First-principles data

At the PBEsol level, cubic ordered PbTe<sub>0.75</sub>S<sub>0.25</sub> in Pm-3m (remark: doubtful: the cell and its end members may not have kept one structure) shows an E<sub>mix</sub> (ref. PbS and PbTe, both Fm-3m) of 62.57 meV/atom.

At the LDA level, cubic ordered PbTe<sub>0.25</sub>S<sub>0.75</sub> in Pm-3m (remark: doubtful: the cell and its end members may not have kept one structure) shows an E<sub>mix</sub> (ref. PbS and PbTe, both Fm-3m) of 73.90 meV/atom.